DFT results

K + Ru system (two neutral atoms in free space), lowest electronic state found, relative to the separate atoms by scalar-relativistic CCSD(T) (remark: not checked against measurements) → interaction energy at a separation of 2.4 Å -0.540 eV, interaction energy at a separation of 2.6 Å -0.946 eV
bare W(110) surface, reaction [C2H3O2]* + Hf(MeCp)2Me(OMe) → Me* + [C2H3O2]Hf(MeCp)2(OMe)* (Hf(MeCp)2Me(OMe) = methoxo(methyl)bis(methylcyclopentadienyl)hafnium) at a full inhibitor layer of acetic acid (bound by AcOH → C2H3O2* + ½ H2; 7.4 per nm²), less one molecule per cell,, 1.48 nm² cell, gas at 10 Pa by transition-state theory on optB88-vdW//r2SCAN+rVV10 (remark: not checked against measurements; from a constrained structure, not a true saddle; the final products' energy is unknown; with estimated vibrations) → base-10 logarithm of the per-site net rate in s⁻¹ at 150 °C, assuming no competing reactions -54.8, base-10 logarithm of the per-site net rate in s⁻¹ at 250 °C, assuming no competing reactions -45.3, base-10 logarithm of the per-site net rate in s⁻¹ at 350 °C, assuming no competing reactions -38.8
low-density amorphous InGaZnO<sub>4</sub> (5.53 g/cm³), In atom (with a share of the trapped electrons; neighbours O at 2.11, 2.25 and 2.32 Å; nearest metal Ga at 3.12 Å; 3.23 Å from the defect) at interstitial H (charge -1; as a hydroxyl; nearest metals Ga at 2.3 Å, Ga at 2.4 Å, Ga at 3.0 Å, Ga at 3.0 Å and Ga at 3.1 Å) by LAK on r2SCAN geometries (remark: such values missed their lab check, which had only other elements; a learned potential made the glass; metals trap two of the electrons, and in HSE06 such forms are almost never as stable as charge +1; includes a lasting rearrangement of the glass) → indium-115 quadrupolar coupling C_Q 216 MHz, η<sub>Q</sub> 0.80
cyclo[CCCH<sub>2</sub>CHCHCHCHCH]* + * → cyclo[CCCH<sub>2</sub>CCHCHCHCH]* + H* on IrAl(110) (Al/Ir-terminated) by r2SCAN+rVV10//rev-vdW-DF2 (remark: the same calculation in rev-vdW-DF2 missed its lab check) → energy barrier for the surface reaction from the adsorbed initial state 1.23 eV